La8As3PS4 (R-3m, #166), neutral arsenic-on-sulfur antisite defect (As(S)) (site 2 of 2), 32-atom cell by DFT (PBEsol) → density of electronic states g(E) within roughly 0.4 eV on either side of the Fermi level 0.362 states/eV per atom
PdCuIn4 (I422, #97) by mBEEF → density of electronic states g(E) within roughly 0.4 eV on either side of the Fermi level 0.373 states/eV per atom
Zr7As4 (P-1), neutral As interstitial, 44-atom cell by HSE06 hybrid DFT (remark: doubtful: the average over energy may be far from the value at the Fermi level itself, and can even change the other way) → density of electronic states g(E) within roughly 0.4 eV on either side of the Fermi level 0.460 states/eV per atom
NiAsO2 (P1, #1), neutral vacancy on the oxygen sublattice (V(O)) (site 2 of 4), 32-atom cell by DFT (PBEsol) (remark: not the ground state; doubtful: the moment doesn't fit the electron count, so bands are partly filled on this k-mesh) → density of electronic states g(E) within roughly 0.4 eV on either side of the Fermi level 0.365 states/eV per atom, spin polarization P close to the Fermi level -11.35 %, total spin moment per cell 2.603 Bohr magnetons, highest spin moment of any atom 1.194 Bohr magnetons
AlB2-type TaB2, antimony atom occupying a tantalum lattice site (Sb(Ta)), 4.17% Sb by r2SCAN meta-GGA → density of electronic states g(E) within roughly 0.4 eV on either side of the Fermi level 0.300 states/eV per atom
VMoIr10 (Imm2, #44) by vdW-DF-C09 → density of electronic states g(E) within roughly 0.4 eV on either side of the Fermi level 0.854 states/eV per atom
Zr7C3N4 (C2/m, #12), sulfur atom occupying a nitrogen lattice site (S(N)) (site 1 of 2), 1 in 12 by SOGGA → density of electronic states g(E) within roughly 0.4 eV on either side of the Fermi level 0.269 states/eV per atom
2Ha-TaSe2, ruthenium atom occupying a tantalum lattice site (Ru(Ta)), 1 in 8 by r2SCAN+D3(BJ) (remark: doubtful: the cells may be in different spin or electronic states, so their differences needn't come from the stated change) → density of electronic states g(E) within roughly 0.4 eV on either side of the Fermi level 0.279 states/eV per atom, spin polarization P close to the Fermi level -20.98 %, total spin moment per cell 4.004 Bohr magnetons, highest spin moment of any atom 0.456 Bohr magnetons
BaScAs (P4/nmm, #129) by r2SCAN+SOC → density of electronic states g(E) within roughly 0.4 eV on either side of the Fermi level 0.890 states/eV per atom
ZrTa2N (P4/nmm, #129), oxygen atom occupying a nitrogen lattice site (O(N)), 1 in 8 by OFR2 → density of electronic states g(E) within roughly 0.4 eV on either side of the Fermi level 0.711 states/eV per atom
Nb2Ni2GeSi (P4mm, #99), neutral vacancy on the niobium sublattice (V(Nb)) (next to 1 Ge, 4 Nb, 4 Ni and 4 Si), 24-atom cell by r2SCAN meta-GGA → density of electronic states g(E) within roughly 0.4 eV on either side of the Fermi level 0.627 states/eV per atom
V6MoFe (Pm-3, #200), neutral vanadium-on-iron antisite defect, 32-atom cell by SCAN+rVV10 → density of electronic states g(E) within roughly 0.4 eV on either side of the Fermi level 1.094 states/eV per atom
Sn2Ge3C (Cm, #8) by r2SCAN meta-GGA → density of electronic states g(E) within roughly 0.4 eV on either side of the Fermi level 0.136 states/eV per atom, Voigt–Reuss–Hill shear modulus 44.82 GPa, isotropic Young's modulus in the Voigt–Reuss–Hill (VRH) scheme 111.0 GPa, Hill-averaged Poisson ratio 0.238, longitudinal sound velocity v_l (polycrystalline) 4.726 km s⁻¹, speed of sound (shear waves, polycrystal) 2.772 km s⁻¹
Ca2GaAl (Cmcm, #63) by DFT (PBEsol) → density of electronic states g(E) within roughly 0.4 eV on either side of the Fermi level 0.624 states/eV per atom
Sb3Te2Se2 (C2/m, #12), sulfur atom occupying a tellurium lattice site (S(Te)), 8.33% S by HSE06 hybrid DFT (remark: doubtful: the cells may differ in a second way, such as a distortion that only some of them made, so their differences needn't come from the stated change) → density of electronic states g(E) within roughly 0.4 eV on either side of the Fermi level 0.227 states/eV per atom
Ti4ZnN3 (P6_3/mmc, #194) by DFT-LDA → density of electronic states g(E) within roughly 0.4 eV on either side of the Fermi level 0.464 states/eV per atom
TaPd (P4/nmm, #129), cerium atom occupying a tantalum lattice site (Ce(Ta)), 1 in 16 by r2SCAN meta-GGA → density of electronic states g(E) within roughly 0.4 eV on either side of the Fermi level 0.603 states/eV per atom
Hf2TiN3 (P2_1/m, #11) by HSE06 hybrid DFT → density of electronic states g(E) within roughly 0.4 eV on either side of the Fermi level 0.297 states/eV per atom
Hf6GeAs2 (P31m) by HSE12s → density of electronic states g(E) within roughly 0.4 eV on either side of the Fermi level 0.316 states/eV per atom
Nb2VRu6Zn3 (Immm, #71) by DFT (PBEsol) → density of electronic states g(E) within roughly 0.4 eV on either side of the Fermi level 0.808 states/eV per atom, Voigt–Reuss–Hill shear modulus 86.06 GPa, isotropic Young's modulus in the Voigt–Reuss–Hill (VRH) scheme 231.1 GPa, max. Γ phonon freq. (computed cell) 255.6 1/cm, mixing energy relative to NbRu2Zn and VRu2Zn in the Fm-3m structure 3.013 meV per atom, Hill-averaged Poisson ratio 0.343
MgY2Cu2 (P4/mbm, #127), neutral magnesium-on-yttrium antisite defect (Mg(Y)), 30-atom cell by DFT (PBEsol) → density of electronic states g(E) within roughly 0.4 eV on either side of the Fermi level 0.828 states/eV per atom
Mo5RuIrAl (Pmm2), neutral Ru-on-Ir antisite, 32-atom cell by r2SCAN+SOC → density of electronic states g(E) within roughly 0.4 eV on either side of the Fermi level 0.619 states/eV per atom
Al8Si (I4/mmm, #139), thallium atom occupying an aluminum lattice site (Tl(Al)) (next to 10 Al and 2 Si), 1 in 64 by r2SCAN+SOC → density of electronic states g(E) within roughly 0.4 eV on either side of the Fermi level 0.379 states/eV per atom
Y4SbBi3 (P2/c, #13), neutral vacancy on the yttrium sublattice (V(Y)) (next to 4 Bi and 2 Sb), 32-atom cell by r2SCAN meta-GGA → density of electronic states g(E) within roughly 0.4 eV on either side of the Fermi level 0.298 states/eV per atom